DFT results

formula  symmetry  theory  elastic stiffness C11 [GPa]  elastic stiffness C12 [GPa]  elastic stiffness C13 [GPa]  elastic stiffness C33 [GPa]  elastic stiffness C44 [GPa]  elastic stiffness C66 [GPa]
Zn2GeSiAs4  I-4  r2SCAN  116  50.7  53.2  114  60.0  58.2